Computed values

r²SCAN run on PdAg2Cl6 [No. 162] finished: calculated density = 3.76 g cm⁻³, cohesive energy per atom = 2.56 eV atom⁻¹
r²SCAN run on Cu4LaSi2 [No. 65] finished: calculated density = 6.87 g cm⁻³, signed distance to the hull of all other phases (positive above) = 44 meV per atom, cohesive energy per atom = 4.52 eV atom⁻¹, density of states at the Fermi level = 0.29 per eV per atom
GGA-PBE run on sodium ferrate (Na2FeO4) [No. 63] finished: calculated density = 2.77 g cm⁻³, signed distance to the hull of all other phases (positive above) = -87 meV per atom, cohesive energy per atom = 4.19 eV atom⁻¹
r2SCAN+U+rVV10 run on MnBeO2 [No. 115] finished: calculated density = 4.22 g cm⁻³, signed distance to the hull of all other phases (positive above) = 149 meV per atom
r2SCAN+rVV10 run on manganese carbodiimide (MnCN2) [No. 62] finished: calculated density = 3.61 g cm⁻³, signed distance to the hull of all other phases (positive above) = 34 meV per atom, cohesive energy per atom = 5.50 eV atom⁻¹
r²SCAN run on KTaO3 [Pm-3m] finished: calculated density = 7.01 g cm⁻³, signed distance to the hull of all other phases (positive above) = -86 meV per atom, cohesive energy per atom = 6.39 eV atom⁻¹ [expt.: density = 7.013 g/cm³ (perovskite type, X-ray cell volume)]
r2SCAN+rVV10 run on Ni5V4Sb5 [No. 82] finished: calculated density = 7.51 g cm⁻³, signed distance to the hull of all other phases (positive above) = 40 meV per atom, cohesive energy per atom = 4.40 eV atom⁻¹, density of states at the Fermi level = 0.62 per eV per atom
optB86b-vdW run on thallium dihydrogen phosphate (TlH2PO4) [No. 1] finished: calculated density = 4.63 g cm⁻³, signed distance to the hull of all other phases (positive above) = 31 meV per atom [expt.: TlH2PO4 (monoclinic, P21/c): density = 4.726 g/cm³]
r²SCAN run on KSi2O3F3 [F-43m] finished: calculated density = 3.33 g cm⁻³, signed distance to the hull of all other phases (positive above) = 244 meV per atom, cohesive energy per atom = 5.35 eV atom⁻¹
r²SCAN run on Al4Zn2Li4Si5 [No. 82] finished: calculated density = 2.63 g cm⁻³, cohesive energy per atom = 3.29 eV atom⁻¹, density of states at the Fermi level = 0.10 per eV per atom
r²SCAN run on MnLu2K2O5 [No. 160] finished: calculated density = 6.34 g cm⁻³, signed distance to the hull of all other phases (positive above) = 4 meV per atom, cohesive energy per atom = 5.57 eV atom⁻¹
GGA-PBEsol run on dry ice (carbon dioxide) finished: calculated density = 1.50 g cm⁻³ [expt.: density = 1560 kg/m³ (dry ice)]
r²SCAN run on Rh6MnB3 [No. 186] finished: calculated density = 10.00 g cm⁻³, signed distance to the hull of all other phases (positive above) = 33 meV per atom, cohesive energy per atom = 5.80 eV atom⁻¹, density of states at the Fermi level = 0.74 per eV per atom
GGA-PBE run on GaRhNb6 [No. 200] finished: calculated density = 8.77 g cm⁻³, signed distance to the hull of all other phases (positive above) = 6 meV per atom, cohesive energy per atom = 6.53 eV atom⁻¹, density of states at the Fermi level = 1.25 per eV per atom
r2SCAN+D4 run on bismuth tellurochloride (BiTeCl) [No. 156] finished: calculated density = 6.16 g cm⁻³, signed distance to the hull of all other phases (positive above) = -32 meV per atom
r2SCAN+U run on MnGaO2(OH)2 [Fdd2] finished: calculated density = 4.88 g cm⁻³
r2SCAN+U run on Fe3Li5O8 [No. 10] finished: calculated density = 3.94 g cm⁻³, signed distance to the hull of all other phases (positive above) = 55 meV per atom, density of states at the Fermi level = 0.10 per eV per atom
r2SCAN+rVV10 run on AuLiI3Br [No. 7], no spin finished: calculated density = 5.83 g cm⁻³, cohesive energy per atom = 2.44 eV atom⁻¹
r²SCAN run on zinc-blende cadmium selenide finished: calculated density = 5.51 g cm⁻³, signed distance to the hull of all other phases (positive above) = -415 meV per atom, cohesive energy per atom = 2.56 eV atom⁻¹ [expt.: density = 5.74 g/cm³ (zincblende, 300 K); CdSe (P63mc): cohesive energy = 108.8 kcal/mol (atomization energy per formula unit)]
r²SCAN run on SnCdK2 [No. 63] finished: calculated density = 3.39 g cm⁻³, signed distance to the hull of all other phases (positive above) = -52 meV per atom, cohesive energy per atom = 1.80 eV atom⁻¹
r²SCAN run on Cr4ScRbTe8 [No. 12] finished: calculated density = 5.62 g cm⁻³, signed distance to the hull of all other phases (positive above) = 23 meV per atom, cohesive energy per atom = 3.37 eV atom⁻¹
GGA-PBE run on GaCu3Li6 [No. 187] finished: calculated density = 3.20 g cm⁻³, signed distance to the hull of all other phases (positive above) = 130 meV per atom, cohesive energy per atom = 2.28 eV atom⁻¹, density of states at the Fermi level = 0.32 per eV per atom
r²SCAN run on Lu3O4F [No. 36] finished: calculated density = 8.90 g cm⁻³, cohesive energy per atom = 7.01 eV atom⁻¹
r²SCAN run on Ga2SrH2 [No. 164] finished: calculated density = 4.86 g cm⁻³, signed distance to the hull of all other phases (positive above) = -77 meV per atom, cohesive energy per atom = 2.94 eV atom⁻¹, density of states at the Fermi level = 0.03 per eV per atom
r²SCAN run on CuLiO2 [No. 166] finished: calculated density = 4.97 g cm⁻³, signed distance to the hull of all other phases (positive above) = 20 meV per atom, cohesive energy per atom = 4.05 eV atom⁻¹
r²SCAN run on UNi2B2 [Pmma] finished: calculated density = 10.95 g cm⁻³, cohesive energy per atom = 5.79 eV atom⁻¹, density of states at the Fermi level = 0.594 per eV per atom
r²SCAN run on CaGeSi [No. 156] finished: calculated density = 3.51 g cm⁻³, signed distance to the hull of all other phases (positive above) = 45 meV per atom, cohesive energy per atom = 4.00 eV atom⁻¹, density of states at the Fermi level = 0.12 per eV per atom
r2SCAN+rVV10 run on MnCoI [No. 216] finished: calculated density = 7.74 g cm⁻³, cohesive energy per atom = 2.90 eV atom⁻¹, density of states at the Fermi level = 0.08 per eV per atom
r²SCAN run on In2Al3F15 [P-6m2] finished: calculated density = 2.72 g cm⁻³, signed distance to the hull of all other phases (positive above) = 92 meV per atom, cohesive energy per atom = 4.79 eV atom⁻¹
r²SCAN run on BaNaSb [No. 129] finished: calculated density = 4.39 g cm⁻³, signed distance to the hull of all other phases (positive above) = 21 meV per atom, cohesive energy per atom = 2.94 eV atom⁻¹
r2SCAN+rVV10 run on Re3S4Br [No. 2] finished: calculated density = 7.40 g cm⁻³, signed distance to the hull of all other phases (positive above) = 9 meV per atom, cohesive energy per atom = 5.36 eV atom⁻¹
r²SCAN run on VCoSi [Pnma] finished: calculated density = 6.50 g cm⁻³